DFT results

fluorinated (-111) surface of monoclinic HfO<sub>2</sub> with 18.3 fluorine atoms per square nanometer, recoil ejection of HfF from the surface, 13.84 eV recoil of HfF as a whole along the outward surface normal, 3 Hf-O and 4 Hf-F bonds to the surface, Hf 1.78 Å below the highest atom, 1.31 nm² cell, 0 K, single trajectory, departing fragment = kicked atoms plus any ligands still attached, minus any atoms that broke away by r²SCAN molecular dynamics => local magnetic moment of the ejected fragment (atomic spheres) at 15.17 fs 0.00 μB, local magnetic moment of the ejected fragment (atomic spheres) at 31.23 fs 0.00 μB, local magnetic moment of the ejected fragment (atomic spheres) at 47.73 fs 0.00 μB, local magnetic moment of the ejected fragment (atomic spheres) at 64.85 fs 0.00 μB, local magnetic moment of the ejected fragment (atomic spheres) at 85.85 fs 0.00 μB, local magnetic moment of the ejected fragment (atomic spheres) at 112.85 fs 0.00 μB